Hf₂SnS₆ in P-3m1, pressurized to 1.5 GPa | optB88-vdW (remark: without LO-TO splitting) | top zone-centre optical mode: 355 cm^-1
ZnMoN₂ in P6₃mc, +3% biaxial (10-10) strain at constant perpendicular cell length | DFT (PBEsol) | near-Fermi-level density of states (DOS, window half-width ≈ 0.2 eV): 0.063 states/eV per atom | strain-induced change in total energy: 35.25 meV/atom | mean in-plane normal stress in the tension-positive convention: 16.69 GPa
Sc3As2S in Immm, at 5 GPa | r2SCAN meta-GGA (remark: without LO-TO splitting) | top zone-centre optical mode: 307 cm^-1
Sn5GeSi4C2 in Cm, +2% biaxial strain in the (001) plane | DFT (PBEsol) (remark: without LO-TO splitting) | top zone-centre optical mode: 759 cm^-1
WTaGe₂Si₂ in Amm2 | HSE06 hybrid DFT | calculated band gap: 0.0 eV
ScAl5N6 in P3m1 | DFT-LDA | m_e*: 0.97 m₀
Hf₂RhZn in Fm-3m | HSE06 hybrid DFT | calculated band gap: 0.0 eV
Ba₂ZnO₃ in C2/c | MACE-MPA-0 (machine-learned potential) | ΔH_f: -2.3 eV/atom
Pb₄CdS₃Se₂ in I4mm, (110) biaxial strain, ε = +1.5% | r2SCAN meta-GGA | lowest q = 0 optical phonon frequency ν_opt (minus sign if imaginary): -56.01 cm^-1
Ir₂PtNi in I-4m2, (001) biaxial strain, ε = +1.5% | PET-OMat-S (machine-learned potential) (remark: without LO-TO splitting) | top zone-centre optical mode: 215 cm^-1
In₃Ga₃Sb₂P₄ in Cm, (001) biaxial strain, ε = +0.8% | r2SCAN meta-GGA | calculated lowest direct bandgap: 0.380 eV
YZrO₂ in P4/mmm | vdW-DF-cx | near-Fermi-level density of states (DOS, window half-width ≈ 0.2 eV): 0.430 states/eV per atom | average v_F: 6.576 10⁵ m/s